Calculated properties

At the GGA-PBEsol level, Ga5SbAs6 in P3m1 (in the unit cell of Ga5AlAs6) shows an electronic DOS in a window of about ±0.4 eV centered on the Fermi energy of 0.255 states/eV per atom.
At the DFT-LDA level, ReMoW2S8 in Pmm2 shows an electronic DOS in a window of about ±0.4 eV centered on the Fermi energy of 0.229 states/eV per atom.